Simulation summary

## amorphous Ga-Zn-O with Ga:Zn = 1:2, O atom (bonded to 2 Ga and 1 Zn at 1.83 to 1.95 Å), defect-free quenched configuration #7
LAK on r²SCAN geometries results
remark: such values missed their lab check; a learned potential made the glass
C_Q(¹⁷O): 3.82 MHz

## non-crystalline In–Ga–Zn oxide with [In]:[Ga]:[Zn] = 1:4:1, O atom (bonded to 1 In, 1 Ga and 1 Zn; 2.98 Å from the defect) at an O vacancy holding one H (charge -1; as H on metal; the missing O was bonded to 1 In, 1 Ga and 1 Zn; nearest metals Ga at 1.5 Å, In at 1.8 Å, Zn at 2.3 Å, In at 3.4 Å and Ga at 3.6 Å)
HSE06 on r²SCAN geometries results
remark: such values missed their lab check; a learned potential made the glass; metals trap two of the electrons, and in HSE06 such forms are almost never as stable as charge +1
C_Q(¹⁷O): 5.08 MHz

## amorphous Ga-Zn-O with Ga:Zn = 1:1, O atom (bonded to 1 Ga and 3 Zn; 3.17 Å from the defect) at interstitial H (charge -1; as a hydroxyl; nearest metals Zn at 2.2 Å, Zn at 2.3 Å, Zn at 2.4 Å, Zn at 2.5 Å and Zn at 2.8 Å)
HSE06 on r²SCAN geometries results
remark: such values missed their lab check; a learned potential made the glass; metals trap two of the electrons; includes a lasting rearrangement of the glass
C_Q(¹⁷O): -4.72 MHz

## non-crystalline In–Ga–Zn oxide with [In]:[Ga]:[Zn] = 1:2:1, O atom (bonded to 2 In and 2 Ga; 3.06 Å from the defect) at interstitial H (charge +1; as a hydroxyl; nearest metals Ga at 2.5 Å, Ga at 2.5 Å, Zn at 2.9 Å, In at 3.0 Å and In at 3.9 Å)
r2SCAN results
remark: such values missed their lab check; a learned potential made the glass
C_Q(¹⁷O): -2.86 MHz
electric field gradient asymmetry parameter: 0.63

## non-crystalline In–Ga–Zn oxide with [In]:[Ga]:[Zn] = 5:1:6, O atom (bonded to 4 In; 2.47 Å from the defect) at interstitial H (charge +1; as a hydroxyl; nearest metals In at 2.4 Å, Zn at 2.5 Å, In at 2.6 Å, In at 2.7 Å and In at 3.0 Å)
r2SCAN results
remark: such values missed their lab check; a learned potential made the glass
C_Q(¹⁷O): 2.82 MHz
electric field gradient asymmetry parameter: 0.29

## amorphous In-Ga oxide (In:Ga = 2:1), O atom (bonded to 3 In; to 4 In without the defect; 3.84 Å from the defect) at an O vacancy (charge +2; the missing O was bonded to 4 In; nearest metals In at 2.2 Å, In at 2.3 Å, In at 2.3 Å, In at 2.5 Å and In at 3.6 Å)
r2SCAN results
remark: such values missed their lab check; a learned potential made the glass
C_Q(¹⁷O): -4.22 MHz
electric field gradient asymmetry parameter: 0.56

## non-crystalline In–Ga–Zn oxide with [In]:[Ga]:[Zn] = 1:3:6, O atom (neighbours Ga at 1.82 Å (which has 4 O), Ga at 1.90 Å (3 O), Zn at 1.97 Å (4 O); 2.62 Å from the defect) at an O vacancy holding one H (charge +1; as H on metal; the missing O was bonded to 1 Ga and 2 Zn; nearest metals Zn at 1.8 Å, Ga at 1.8 Å, Ga at 2.8 Å, Zn at 2.9 Å and Zn at 3.4 Å)
LAK on r²SCAN geometries results
remark: such values missed their lab check; a learned potential made the glass
C_Q(¹⁷O): 4.24 MHz
electric field gradient asymmetry parameter: 0.11

## non-crystalline In–Ga–Zn oxide with [In]:[Ga]:[Zn] = 2:3:1, O atom (bonded to 3 In and 1 Ga at 1.86 to 2.32 Å), defect-free quenched configuration #8
r²SCAN with semicore states results
remark: such values missed their lab check; a learned potential made the glass
C_Q(¹⁷O): 2.14 MHz